| Compound | Symmetry | Theory | Remark | Result |
|---|---|---|---|---|
| Y13Gd3O24 | P1 | r2SCAN and HSE06 | signs depend on the cell's orientation | piezoelectric constant d21 0.0 pC/N; piezoelectric constant d22 0.1 pC/N; piezoelectric constant d23 0.0 pC/N; piezoelectric constant d24 -0.1 pC/N; piezoelectric constant d25 0.0 pC/N; piezoelectric constant d26 0.0 pC/N |
| Zn3TeS2 | Cc | r²SCAN | signs depend on the cell's orientation | piezoelectric constant d11 0.0 pC/N; piezoelectric constant d12 -0.1 pC/N; piezoelectric constant d13 -0.1 pC/N; piezoelectric constant d15 0.1 pC/N; piezoelectric constant d24 0.4 pC/N; piezoelectric constant d26 -0.3 pC/N |
| Fe4CoMgO8 | R3m | r2SCAN+U and HSE06 | signs depend on the cell's orientation | piezoelectric constant d15 0.4 pC/N; piezoelectric constant d22 -0.9 pC/N; piezoelectric constant d31 0.2 pC/N; piezoelectric constant d33 -0.8 pC/N |
| CsMnP4O12 | P21 | r2SCAN+U and HSE06 | signs depend on the cell's orientation | piezoelectric constant d14 -6.5 pC/N; piezoelectric constant d16 -4.8 pC/N; piezoelectric constant d21 0.8 pC/N; piezoelectric constant d22 -2.2 pC/N; piezoelectric constant d23 -1.2 pC/N; piezoelectric constant d25 -0.6 pC/N |
| Cu2MgSiSe4 | Pmn21 | r²SCAN | signs depend on the cell's orientation | piezoelectric constant d15 -2.3 pC/N; piezoelectric constant d24 -2.9 pC/N; piezoelectric constant d31 -1.7 pC/N; piezoelectric constant d32 -1.4 pC/N; piezoelectric constant d33 3.0 pC/N |
| In2ZnSe3S | P1 | r2SCAN+rVV10 and r2SCAN | signs depend on the cell's orientation | piezoelectric constant d11 0.5 pC/N; piezoelectric constant d12 -0.3 pC/N; piezoelectric constant d13 -0.3 pC/N; piezoelectric constant d14 6.7 pC/N; piezoelectric constant d15 1.5 pC/N; piezoelectric constant d16 0.3 pC/N |
| Ti2Mg3O7 | Cmc2_1 | r²SCAN | signs depend on the cell's orientation | piezoelectric constant d15 11.5 pC/N; piezoelectric constant d24 55.6 pC/N; piezoelectric constant d31 -3.8 pC/N; piezoelectric constant d32 4.3 pC/N; piezoelectric constant d33 7.4 pC/N |
| AuCaSrSb | F-43m | r2SCAN+rVV10 and r2SCAN | signs depend on the cell's orientation | piezoelectric constant d14 -2.4 pC/N |
| Ti2VO3(PO4) | P1 | r2SCAN+U and HSE06 | signs depend on the cell's orientation | piezoelectric constant d21 3.2 pC/N; piezoelectric constant d22 -3.3 pC/N; piezoelectric constant d23 2.1 pC/N; piezoelectric constant d24 3.2 pC/N; piezoelectric constant d25 -2.3 pC/N; piezoelectric constant d26 -1.2 pC/N |
| ZrMnSr2S5 | Cmc2_1 | r2SCAN and PBEsol+U | signs depend on the cell's orientation | piezoelectric constant d15 9.8 pC/N; piezoelectric constant d24 3.8 pC/N; piezoelectric constant d31 -1.7 pC/N; piezoelectric constant d32 -3.1 pC/N; piezoelectric constant d33 21.7 pC/N |
| BiNb3P6O24 | R3 | r²SCAN | signs depend on the cell's orientation | piezoelectric constant d11 0.3 pC/N; piezoelectric constant d14 1.1 pC/N; piezoelectric constant d15 0.6 pC/N; piezoelectric constant d22 1.6 pC/N; piezoelectric constant d31 2.4 pC/N; piezoelectric constant d33 -1.7 pC/N |
| RhAsS | P2_13 | r²SCAN | signs depend on the cell's orientation | piezoelectric constant d14 -1.6 pC/N |
| V6O7F5 | P1 | r2SCAN+U and HSE06 | signs depend on the cell's orientation | piezoelectric constant d21 -0.1 pC/N; piezoelectric constant d22 -0.3 pC/N; piezoelectric constant d23 0.2 pC/N; piezoelectric constant d24 -0.8 pC/N; piezoelectric constant d25 1.1 pC/N; piezoelectric constant d26 0.2 pC/N |
| MgTe | F-43m | r2SCAN+rVV10 and r2SCAN | signs depend on the cell's orientation | piezoelectric constant d14 7.8 pC/N |
| AgAlP2S6 | C2 | r2SCAN+rVV10 and r2SCAN | signs depend on the cell's orientation | piezoelectric constant d14 -0.7 pC/N; piezoelectric constant d16 1.1 pC/N; piezoelectric constant d21 0.4 pC/N; piezoelectric constant d22 -0.5 pC/N; piezoelectric constant d23 0.1 pC/N; piezoelectric constant d25 0.3 pC/N |
| Ag2CdSiS4 | Pmn21 | r²SCAN | signs depend on the cell's orientation | piezoelectric constant d15 -12.0 pC/N; piezoelectric constant d24 -17.4 pC/N; piezoelectric constant d31 -2.4 pC/N; piezoelectric constant d32 -7.6 pC/N; piezoelectric constant d33 9.4 pC/N |
| SnMnLaCaO6 | P1 | r2SCAN+U and HSE06 | signs depend on the cell's orientation | piezoelectric constant d31 0.0 pC/N; piezoelectric constant d32 -0.4 pC/N; piezoelectric constant d33 0.2 pC/N; piezoelectric constant d34 0.0 pC/N; piezoelectric constant d35 -2.1 pC/N; piezoelectric constant d36 -1.3 pC/N |
| LiTcO4·3H2O | P63mc | r2SCAN+rVV10 and r2SCAN | signs depend on the cell's orientation | piezoelectric constant d15 -1.5 pC/N; piezoelectric constant d31 0.4 pC/N; piezoelectric constant d33 0.8 pC/N |
| AgGa5Se4S4 | P-42m | r²SCAN | signs depend on the cell's orientation | piezoelectric constant d14 4.3 pC/N; piezoelectric constant d36 2.9 pC/N |
| CoK6Se4 | P6_3mc | r2SCAN+rVV10 and HSE06 | signs depend on the cell's orientation | piezoelectric constant d15 3.6 pC/N; piezoelectric constant d31 10.2 pC/N; piezoelectric constant d33 -26.5 pC/N |
| Zn3CdTe4 | P-43m | r2SCAN+rVV10 and r2SCAN | signs depend on the cell's orientation | piezoelectric constant d14 -0.4 pC/N |
| BaFe2Se3 | Pmc21 | r2SCAN+rVV10 and PBEsol+U | signs depend on the cell's orientation | piezoelectric constant d15 -6.1 pC/N; piezoelectric constant d24 -4.7 pC/N; piezoelectric constant d31 2.7 pC/N; piezoelectric constant d32 0.6 pC/N; piezoelectric constant d33 -7.3 pC/N |
| CdZn4Te4S | Imm2 | r2SCAN+rVV10 and r2SCAN | signs depend on the cell's orientation | piezoelectric constant d15 -0.5 pC/N; piezoelectric constant d24 0.8 pC/N; piezoelectric constant d31 -0.4 pC/N; piezoelectric constant d32 0.1 pC/N; piezoelectric constant d33 0.6 pC/N |
| LaWBO6 | P21 | r²SCAN | signs depend on the cell's orientation | piezoelectric constant d34 0.2 pC/N; piezoelectric constant d36 0.0 pC/N |
| BiGaPd2Zr2 | I-42d | r²SCAN | signs depend on the cell's orientation | piezoelectric constant d14 -3.1 pC/N; piezoelectric constant d36 -1.8 pC/N |
| stillwellite-type BaBAsO5 | - | r²SCAN | signs depend on the cell's orientation | piezoelectric constant d11 1.8 pC/N; piezoelectric constant d14 -3.1 pC/N |
| NdKP4O12 | P2_1 | r²SCAN | signs depend on the cell's orientation | piezoelectric constant d14 3.8 pC/N; piezoelectric constant d16 -0.7 pC/N; piezoelectric constant d21 1.9 pC/N; piezoelectric constant d22 4.4 pC/N; piezoelectric constant d23 -2.4 pC/N; piezoelectric constant d25 3.8 pC/N |
| half-Heusler CoZrSb | F-43m | r²SCAN | signs depend on the cell's orientation | piezoelectric constant d14 -5.7 pC/N |
| AlZnPSe | R3m | r²SCAN | signs depend on the cell's orientation | piezoelectric constant d15 1.2 pC/N; piezoelectric constant d22 -0.1 pC/N; piezoelectric constant d31 0.0 pC/N; piezoelectric constant d33 0.9 pC/N |
| ZnAl2Te3Se | P1 | r2SCAN+rVV10 and r2SCAN | signs depend on the cell's orientation | piezoelectric constant d31 -0.1 pC/N; piezoelectric constant d32 -0.4 pC/N; piezoelectric constant d33 0.5 pC/N; piezoelectric constant d34 -0.5 pC/N; piezoelectric constant d35 0.1 pC/N; piezoelectric constant d36 2.4 pC/N |
| Cd(OH)2 | Cm | r²SCAN | signs depend on the cell's orientation | piezoelectric constant d11 -10.9 pC/N; piezoelectric constant d12 -1.8 pC/N; piezoelectric constant d13 8.5 pC/N; piezoelectric constant d15 8.9 pC/N; piezoelectric constant d24 -6.9 pC/N; piezoelectric constant d26 -23.4 pC/N |
| CuCoAs2O7 | P1 | r2SCAN+U and HSE06 | signs depend on the cell's orientation | piezoelectric constant d21 -0.5 pC/N; piezoelectric constant d22 1.2 pC/N; piezoelectric constant d23 1.5 pC/N; piezoelectric constant d24 -4.9 pC/N; piezoelectric constant d25 6.1 pC/N; piezoelectric constant d26 0.1 pC/N |